We ran GGA-PBE on the (11-20) surface plane of GeSnSSe (space group R3m) (8.0 Å thin film) and found that its E_vac − E_CBM is 3.88 eV.
When a two-dimensional (2D) nanosheet of Mo₃S₄SeTe (space group Cm) (3-layer) is calculated with PBE+D3(BJ) (remark: doubtful), the E_vac − E_CBM is 3.67 eV.
When a two-dimensional (2D) nanosheet of Bi₂Sb₄Se₉ is calculated with PBE+D3(BJ), the E_vac − E_CBM is 4.86 eV.
We ran GGA-PBEsol on an arsenic atom occupying a tellurium lattice site (As_Te) (site 3 of 3) in a sheet of ordered AlTe₀.₅Se₀.₅ (with 16.7% arsenic) and found that its E_vac − E_CBM is 5.17 eV.
We ran GGA-PBE on the (001) surface plane of pseudobrookite-type trititanium pentoxide (4.9 Å thin film) and found that its E_vac − E_CBM is 3.69 eV.
We ran GGA-PBE on the (11-20) surface of GaAlAsBi (space group R3m) (4.3 Å film) and found that its E_vac − E_CBM is 3.61 eV.
In experiments on GaAs (F-43m), the electron affinity is 4.07 eV (p-type). When the (11-20) surface plane of wurtzite gallium arsenide (space group P6₃mc) (4.0 Å thin film) is calculated with HSE, the E_vac − E_CBM is 3.44 eV.
Experiment gives HfO2 (phase not stated) an electron affinity of 2.5 eV. We ran r2SCAN+D3(BJ) on the (001) surface plane of monoclinic hafnium oxide (space group P2₁/c) (13.1 Å thin film) and found that its E_vac − E_CBM is 3.10 eV.
When a (11-20) film of LiGaSe2 (about 8 Å thick (on the ordered crystal's own axes), with S for the outermost Se) is calculated with GGA-PBE, the E_vac − E_CBM is 4.35 eV.
We ran GGA-PBE on the (010) surface plane of InGaAlP₃ (space group Imm2) (6.0 Å thin film) and found that its E_vac − E_CBM is 4.84 eV.
When the (010) surface plane of ordered GeS₀.₅Te₀.₅ (space group Cm) (6.0 Å thin film) is calculated with GGA-PBE, the E_vac − E_CBM is 4.19 eV.
We ran GGA-PBEsol on the (11-20) surface plane of ordered Cd₀.₅Hg₀.₅Te (space group P3m1) (6.9 Å thin film) and found that its E_vac − E_CBM is 3.87 eV.
When the (11-20) surface of GaAlO3 (space group R3c) (9.7 Å film) is calculated with HSE06@PBE, the E_vac − E_CBM is 4.24 eV.
When a two-dimensional (2D) nanosheet of MoSeTe (space group Cm) (2-layer) is calculated with HSE (remark: doubtful), the E_vac − E_CBM is 3.33 eV.
When the (100) surface plane of In₂AlSb₃ (space group I-4m2) (6.8 Å thin film) is calculated with GGA-PBEsol, the E_vac − E_CBM is 4.66 eV.
Measurements on AlN (phase not stated) find an electron affinity of 1.9 eV (clean surface, approximate). When the (001) surface plane of aluminum nitride (AlN) (space group Fm-3m) (6.1 Å thin film) is calculated with HSE, the E_vac − E_CBM is 1.42 eV.